DFT results

Formula & Case & Functional & Remark & Theoretical mean energy of the lowest majority-spin Mo d level in the gap (above the valence band edge) [eV] & Theoretical bottom of the lowest majority-spin Mo d level in the gap (above the valence band edge) [eV] & Theoretical top of the lowest majority-spin Mo d level in the gap (above the valence band edge) [eV] & Filling of the lowest majority-spin Mo d level in the gap [%] & Share on Mo of the lowest majority-spin Mo d level in the gap [%] \\
\hline
P42/mnm SnO$_{2}$ with [Mo_Sn] = 1.1×10²¹ cm⁻³ (4.17% of Sn sites) & neutral dopants arranged periodically, fixed undoped r2SCAN cell, without spin-orbit interaction & TASK on r²SCAN geometries & not checked against measurements & 1.62 & 1.62 & 1.63 & 100 & 77 \\